Within r²SCAN, tetragonal NbMn₃C (space group P4/nmm, no. 129) is found to have a compression modulus of 123 GPa.
Ga2TiO2 (space group P-3m1) was studied in r²SCAN, where its volume per atom equals 16.6 A^3/atom.
Within r²SCAN, Zr6SnSi2 (space group Pnma) is found to have a formation enthalpy of -0.62 eV/atom.
hexagonal VCr₂AlC₂ (space group P6₃/mmc, no. 194) was studied in r²SCAN, where its density ρ equals 5.27 g/cm3, its E_hull (compound itself excluded from the hull) equals -18 meV atom⁻¹, its cohesive energy equals 5.38 eV/atom and its density of states at the Fermi level equals 0.48 per eV per atom.
A (101̄1)-oriented surface of rhombohedral Rb₂HgP (space group R3̄m, no. 166) was studied in r²SCAN, where its ionization potential (IP) equals 2.49 eV.
Within r²SCAN, triclinic Ca₃RuO₅ (space group P1̄, no. 2) is found to have a formation enthalpy of -2.53 eV/atom.
Within HSE, B3N3I2 (space group Pc) is found to have a theoretical smallest direct gap of 1.59 eV.
monoclinic Ca₅CAs₂ (space group P2₁/c, no. 14) was studied in r2SCAN+rVV10, where its density ρ equals 2.98 g/cm3, its E_hull (compound itself excluded from the hull) equals 40 meV atom⁻¹ and its cohesive energy equals 4.02 eV/atom.